Calculated properties

crystal & case & theory & remark & result \\
\hline
a Ge dangling bond (backed by three Ge) near the interface of HfO2 on Ge(001) & 0.7 Å into the Ge from interface 2, the lower (001) face of Ge against HfO2, total charge 0, reaction: Ge-H + HF → Ge-F + H2 & HISS & one path at one site in one model; an end point may not be fully relaxed; more than one step, with one saddle converged; HSE06 and r2SCAN have different tops; not checked against measurements & reverse barrier 0.73 eV \\
clean GaP(110) & etch step COF2(g) → COF (on 1 P) + F (on 1 Ga) (COF2 breaking its C-F bond), 1.25 nm² cell & HSE06-D3(BJ)//r2SCAN+rVV10 & not checked against measurements; the path starts from an adduct; the saddle covers only a later part of the step; the saddle covers only part of the step & reverse barrier 0.68 eV \\
otherwise saturated H/Si(110) surface & reaction SnH3* + H* → SnH2* + H2(g) (elimination from an adsorbed fragment; the group's H leaves with the other site's H) at two bonded surface atoms (Si-SnH3 and Si-H), 1.25 nm² cell & HSE06-D3(BJ)//r2SCAN+rVV10 & not checked against measurements; the path's product lies well above the lowest & reverse barrier (from the adsorbed products) 0.06 eV \\
β-Si3N4(0001) with 6.0 F and 6.0 NH per nm² & etch step (*N)2SiF2 + Cl(g) → (*N)SiClF2 + *N• (Cl• breaking the Si-N back bond, from the Si side; once the site has reacted with 1 HF; the site also has a dative bond to *NH2), 1.50 nm² cell & HSE06-D3(BJ)//r2SCAN+rVV10 with a CCSD(T) cluster correction & this method missed its lab check on barriers; any barrier to the etchant's arrival is left out; other bonds change too; semilocal DFT tends to lower or remove radicals' barriers; the saddle covers only a later part of the step; the saddle covers only part of the step; the saddle may be that of another motion & reverse barrier 0.64 eV \\